First-principles data

Within r2SCAN+rVV10//rev-vdW-DF2, a NH2 adsorbate layer on Si-terminated PtSi(011), indexed with b < a < c (supercell area of 1.58 nm²) (remark: not checked against measurements) is found to have a mean energy of formation per adsorbate from NH3(g) and H2(g) at 0.6 per nm² of -1.35 eV, a mean energy of formation per adsorbate from NH3(g) and H2(g) at 2.5 per nm² of -1.36 eV and a mean energy of formation per adsorbate from NH3(g) and H2(g) at 5.1 per nm² of -1.36 eV. Within RPBE//rev-vdW-DF2, CHC adlayer/TiSi(210) (Si-terminated, b < c < a) (supercell area of 0.97 nm²) (remark: not checked against measurements) is found to have a mean energy of formation per adsorbate from CH4(g) and H2(g) at 1.0 per nm² of 3.53 eV, a mean energy of formation per adsorbate from CH4(g) and H2(g) at 2.1 per nm² of 3.53 eV, a mean energy of formation per adsorbate from CH4(g) and H2(g) at 3.1 per nm² of 3.54 eV and a mean energy of formation per adsorbate from CH4(g) and H2(g) at 4.1 per nm² of 3.55 eV. Within optB88-vdW//rev-vdW-DF2, BH/Mo(110) (supercell area of 1.12 nm²) is found to have a mean energy of formation per adsorbate from BH3(g) and H2(g) at 0.9 per nm² of -1.51 eV, a mean energy of formation per adsorbate from BH3(g) and H2(g) at 5.3 per nm² of -1.85 eV, a mean energy of formation per adsorbate from BH3(g) and H2(g) at 8.0 per nm² of -1.81 eV, a mean energy of formation per adsorbate from BH3(g) and H2(g) at 10.7 per nm² of -1.78 eV, a mean energy of formation per adsorbate from BH3(g) and H2(g) at 14.3 per nm² of -1.73 eV and a mean energy of formation per adsorbate from BH3(g) and H2(g) at 16.9 per nm² of -1.58 eV. Within RPBE//rev-vdW-DF2, an adlayer of IrCp on Ir(111) (1.03 nm² cell) (remark: not checked against measurements) is found to have an average formation energy per adsorbate with respect to solid Ir, CH4 gas and H2 gas, 1.0 adsorbates/nm² of 6.06 eV, an average formation energy per adsorbate with respect to solid Ir, CH4 gas and H2 gas, 1.9 adsorbates/nm² of 6.40 eV, an average formation energy per adsorbate with respect to solid Ir, CH4 gas and H2 gas, 2.9 adsorbates/nm² of 6.64 eV and an average formation energy per adsorbate with respect to solid Ir, CH4 gas and H2 gas, 3.9 adsorbates/nm² of 7.01 eV. Within optB88-vdW//rev-vdW-DF2, EtCp/Ru(10-15) (supercell area of 1.69 nm²) (remark: not checked against measurements; a forced packing, past saturation) is found to have a mean energy of formation per adsorbate from CH4(g) and H2(g) at 4.7 per nm² of 5.98 eV. atomic oxygen adsorbed as a layer on Si-terminated C54-TiSi2(111) (supercell area of 1.36 nm²) was studied in r2SCAN+rVV10//rev-vdW-DF2 (remark: not checked against measurements; the surface itself rearranges; lies above a mixture of thinner and denser layers in rev-vdW-DF2; may be far too high, as forms that rebuild the surface were set aside), where its average formation energy per adsorbate at a coverage of 15.4 nm⁻², relative to gas-phase O2 equals -4.02 eV. an adlayer of CH3O on Si-terminated tetragonal MoSi2(112) (1.24 nm² cell) was studied in optB88-vdW//rev-vdW-DF2 (remark: not checked against measurements; the surface itself rearranges; may be far too high, as forms that rebuild the surface were set aside), where its coverage-dependent average formation energy per adsorbate, θ = 10.5 nm⁻², relative to CH4, H2O and H2 in the gas phase equals 0.15 eV, its coverage-dependent average formation energy per adsorbate, θ = 11.3 nm⁻², relative to CH4, H2O and H2 in the gas phase equals 0.30 eV and its coverage-dependent average formation energy per adsorbate, θ = 12.9 nm⁻², relative to CH4, H2O and H2 in the gas phase equals 0.79 eV. SiF/Rh(211) (supercell area of 1.07 nm²) was studied in optB88-vdW//rev-vdW-DF2, where its coverage-dependent average formation energy per adsorbate, θ = 0.9 nm⁻², relative to HF, SiH4 and H2 in the gas phase equals -3.77 eV, its coverage-dependent average formation energy per adsorbate, θ = 3.7 nm⁻², relative to HF, SiH4 and H2 in the gas phase equals -3.62 eV, its coverage-dependent average formation energy per adsorbate, θ = 5.6 nm⁻², relative to HF, SiH4 and H2 in the gas phase equals -3.38 eV, its coverage-dependent average formation energy per adsorbate, θ = 7.5 nm⁻², relative to HF, SiH4 and H2 in the gas phase equals -3.28 eV, its coverage-dependent average formation energy per adsorbate, θ = 9.4 nm⁻², relative to HF, SiH4 and H2 in the gas phase equals -3.14 eV and its coverage-dependent average formation energy per adsorbate, θ = 11.2 nm⁻², relative to HF, SiH4 and H2 in the gas phase equals -2.96 eV. CH3CH(CH2)CH3 on Al3Sc(111) with mixed Al/Sc termination (supercell area of 1.16 nm²) was studied in optB88-vdW//rev-vdW-DF2 (remark: not checked against measurements; the surface itself rearranges; a forced packing, past saturation), where its mean energy of formation per adsorbate from CH4(g) and H2(g) at 6.0 per nm² equals 2.87 eV. layer of Ni adatoms on the Si-terminated (111) surface of NiSi2 (supercell area of 1.15 nm²) was studied in rev-vdW-DF2 (remark: not checked against measurements; the surface itself rearranges; may be far too high, as forms that rebuild the surface were set aside), where its average formation energy per adsorbate at a coverage of 23.4 nm⁻², relative to bulk Ni equals -0.02 eV. C2H5 on CoAl(110) with mixed Al/Co termination (supercell area of 0.91 nm²) was studied in rev-vdW-DF2 (remark: not checked against measurements; a forced packing, past saturation), where its mean energy of formation per adsorbate from CH4(g) and H2(g) at 9.9 per nm² equals 2.10 eV and its mean energy of formation per adsorbate from CH4(g) and H2(g) at 11.0 per nm² equals 2.48 eV. CH3O on NiSi(111) with mixed Ni/Si termination (supercell area of 1.16 nm²) was studied in optB88-vdW//rev-vdW-DF2 (remark: not checked against measurements; may be far too high, as forms that rebuild the surface were set aside), where its coverage-dependent average formation energy per adsorbate, θ = 10.4 nm⁻², relative to CH4, H2O and H2 in the gas phase equals 0.31 eV. a layer of Cl adatoms on RuSi(110) (CsCl structure, mixed Ru+Si termination) (supercell area of 0.97 nm²) was studied in r2SCAN+rVV10//rev-vdW-DF2 (remark: not checked against measurements), where its average formation energy per adsorbate at a coverage of 8.2 nm⁻², relative to gas-phase Cl2 equals -1.70 eV, its average formation energy per adsorbate at a coverage of 9.3 nm⁻², relative to gas-phase Cl2 equals -1.62 eV, its average formation energy per adsorbate at a coverage of 10.3 nm⁻², relative to gas-phase Cl2 equals -1.48 eV and its average formation energy per adsorbate at a coverage of 12.3 nm⁻², relative to gas-phase Cl2 equals -1.19 eV. Within optB88-vdW//rev-vdW-DF2, (CH3)3CN-covered Si-terminated Mo3Si(110) (supercell area of 1.35 nm²) (remark: not checked against measurements; the surface itself rearranges; a forced packing, past saturation) is found to have a coverage-dependent average formation energy per adsorbate, θ = 4.4 nm⁻², relative to CH4, NH3 and H2 in the gas phase of 2.84 eV and a coverage-dependent average formation energy per adsorbate, θ = 5.2 nm⁻², relative to CH4, NH3 and H2 in the gas phase of 3.55 eV. Within optB88-vdW//rev-vdW-DF2, an adlayer of SiH3 on Si-terminated TaSi2(10-12) (1.53 nm² cell) (remark: not checked against measurements; at best metastable in rev-vdW-DF2) is found to have a mean energy of formation per adsorbate from SiH4(g) and H2(g) at 6.5 per nm² of -0.58 eV. Mo/N-terminated β-Mo2N(001) covered with atomic fluorine (supercell area of 1.08 nm²) was studied in RPBE//rev-vdW-DF2 (remark: not checked against measurements; the surface itself rearranges; may be far too high, as forms that rebuild the surface were set aside), where its average formation energy per adsorbate at a coverage of 22.2 nm⁻², relative to gas-phase F2 equals -2.08 eV. Within RPBE//rev-vdW-DF2, adsorbed C atoms on the Si-terminated RhSi(011) facet, MnP prototype, axis order b < a < c (supercell area of 1.58 nm²) (remark: not checked against measurements; the surface itself rearranges; lies above a mixture of thinner and denser layers in rev-vdW-DF2) is found to have a mean energy of formation per adsorbate from CH4(g) and H2(g) at 5.1 per nm² of 3.26 eV and a mean energy of formation per adsorbate from CH4(g) and H2(g) at 7.6 per nm² of 3.28 eV. an adlayer of WCp on W(110) (supercell area of 1.14 nm²) was studied in r2SCAN+rVV10//rev-vdW-DF2 (remark: not checked against measurements), where its average formation energy per adsorbate with respect to solid W, CH4 gas and H2 gas, 0.9 adsorbates/nm² equals 5.37 eV, its average formation energy per adsorbate with respect to solid W, CH4 gas and H2 gas, 3.5 adsorbates/nm² equals 4.77 eV and its average formation energy per adsorbate with respect to solid W, CH4 gas and H2 gas, 5.3 adsorbates/nm² equals 5.90 eV. OH-covered Al-terminated Al3Ta(110) (supercell area of 1.4 nm²) was studied in rev-vdW-DF2 (remark: not checked against measurements; the surface itself rearranges; lies above a mixture of thinner and denser layers in rev-vdW-DF2), where its mean energy of formation per adsorbate from H2O(g) and H2(g) at 6.5 per nm² equals -1.44 eV, its mean energy of formation per adsorbate from H2O(g) and H2(g) at 8.6 per nm² equals -1.42 eV, its mean energy of formation per adsorbate from H2O(g) and H2(g) at 10.8 per nm² equals -1.44 eV and its mean energy of formation per adsorbate from H2O(g) and H2(g) at 15.1 per nm² equals -1.28 eV. an adlayer of acac on Ni-terminated δ-Ni2Si(100) (axes b < a < c) (1.57 nm² cell, acac: acetylacetonate) was studied in rev-vdW-DF2 (remark: not checked against measurements), where its coverage-dependent average formation energy per adsorbate, θ = 0.6 nm⁻², relative to CH4, H2O and H2 in the gas phase equals 4.03 eV, its coverage-dependent average formation energy per adsorbate, θ = 1.3 nm⁻², relative to CH4, H2O and H2 in the gas phase equals 4.02 eV, its coverage-dependent average formation energy per adsorbate, θ = 1.9 nm⁻², relative to CH4, H2O and H2 in the gas phase equals 4.00 eV, its coverage-dependent average formation energy per adsorbate, θ = 3.2 nm⁻², relative to CH4, H2O and H2 in the gas phase equals 4.33 eV, its coverage-dependent average formation energy per adsorbate, θ = 3.8 nm⁻², relative to CH4, H2O and H2 in the gas phase equals 4.46 eV and its coverage-dependent average formation energy per adsorbate, θ = 4.5 nm⁻², relative to CH4, H2O and H2 in the gas phase equals 4.81 eV. C2H5/Ni(111) (supercell area of 0.85 nm²) was studied in RPBE//rev-vdW-DF2 (remark: not checked against measurements; a forced packing, past saturation), where its mean energy of formation per adsorbate from CH4(g) and H2(g) at 9.4 per nm² equals 3.12 eV and its mean energy of formation per adsorbate from CH4(g) and H2(g) at 10.6 per nm² equals 3.51 eV. an adlayer of CoCp on Co/Si-terminated CoSi2(110) (1.21 nm² cell) was studied in RPBE//rev-vdW-DF2 (remark: not checked against measurements; lies above a mixture of thinner and denser layers in rev-vdW-DF2), where its average formation energy per adsorbate with respect to solid Co, CH4 gas and H2 gas, 4.1 adsorbates/nm² equals 7.00 eV. an adlayer of CN on Si-terminated IrSi(011) (axes b < a < c) (1.57 nm² cell) was studied in optB88-vdW//rev-vdW-DF2 (remark: not checked against measurements; the surface itself rearranges; lies above a mixture of thinner and denser layers in rev-vdW-DF2), where its coverage-dependent average formation energy per adsorbate, θ = 8.9 nm⁻², relative to CH4, NH3 and H2 in the gas phase equals 2.54 eV. N/Cu(111) adlayer system with atomic N (supercell area of 0.9 nm²) was studied in RPBE//rev-vdW-DF2, where its average formation energy per adsorbate at a coverage of 1.1 nm⁻², relative to gas-phase N2 equals 1.73 eV. an adlayer of CH3O on Co(0001) (0.85 nm² cell) was studied in rev-vdW-DF2 (remark: not checked against measurements), where its coverage-dependent average formation energy per adsorbate, θ = 1.2 nm⁻², relative to CH4, H2O and H2 in the gas phase equals 0.34 eV, its coverage-dependent average formation energy per adsorbate, θ = 2.4 nm⁻², relative to CH4, H2O and H2 in the gas phase equals 0.41 eV, its coverage-dependent average formation energy per adsorbate, θ = 3.5 nm⁻², relative to CH4, H2O and H2 in the gas phase equals 0.43 eV, its coverage-dependent average formation energy per adsorbate, θ = 4.7 nm⁻², relative to CH4, H2O and H2 in the gas phase equals 0.48 eV, its coverage-dependent average formation energy per adsorbate, θ = 5.9 nm⁻², relative to CH4, H2O and H2 in the gas phase equals 0.53 eV and its coverage-dependent average formation energy per adsorbate, θ = 7.1 nm⁻², relative to CH4, H2O and H2 in the gas phase equals 0.57 eV. Within optB88-vdW//rev-vdW-DF2, NH2/γ-TiAl(110) (Al-terminated) (supercell area of 1.37 nm²) (remark: not checked against measurements) is found to have a mean energy of formation per adsorbate from NH3(g) and H2(g) at 0.7 per nm² of -1.07 eV, a mean energy of formation per adsorbate from NH3(g) and H2(g) at 2.9 per nm² of -0.97 eV, a mean energy of formation per adsorbate from NH3(g) and H2(g) at 4.4 per nm² of -0.93 eV and a mean energy of formation per adsorbate from NH3(g) and H2(g) at 10.2 per nm² of -0.77 eV. an adlayer of acac on Al-terminated RuAl(100) (1.61 nm² cell, acac: acetylacetonate) was studied in optB88-vdW//rev-vdW-DF2 (remark: not checked against measurements; lies above a mixture of thinner and denser layers in rev-vdW-DF2), where its coverage-dependent average formation energy per adsorbate, θ = 1.2 nm⁻², relative to CH4, H2O and H2 in the gas phase equals 2.54 eV, its coverage-dependent average formation energy per adsorbate, θ = 1.9 nm⁻², relative to CH4, H2O and H2 in the gas phase equals 2.50 eV and its coverage-dependent average formation energy per adsorbate, θ = 4.3 nm⁻², relative to CH4, H2O and H2 in the gas phase equals 3.24 eV.